DFT results

r²SCAN run on amorphous oxide of In and Zn in the atomic ratio 1:5, Zn atom (bonded to 5 O; 3.89 Å from the defect) at an O vacancy holding one H (charge +1; as H on metal; the missing O was bonded to 4 Zn; nearest metals Zn at 1.9 Å, Zn at 2.0 Å, Zn at 2.2 Å, Zn at 2.3 Å and Zn at 2.7 Å) (remark: such values missed their lab check; a learned potential made the glass) finished: ⁶⁷Zn quadrupole coupling C_Q (eQV_zz/h) = 9.9 MHz, quadrupole asymmetry parameter η = 0.68
r²SCAN run on amorphous oxide of Ga and Zn in the atomic ratio 1:2, Zn atom (bonded to 4 O; 3.25 Å from the defect) at an O vacancy holding one H (charge +1; as H on metal; the missing O was bonded to 4 Zn; nearest metals Zn at 1.7 Å, Zn at 2.0 Å, Zn at 2.2 Å, Zn at 2.7 Å and Zn at 3.2 Å) (remark: such values missed their lab check; a learned potential made the glass) finished: ⁶⁷Zn quadrupole coupling C_Q (eQV_zz/h) = 25.1 MHz, quadrupole asymmetry parameter η = 0.82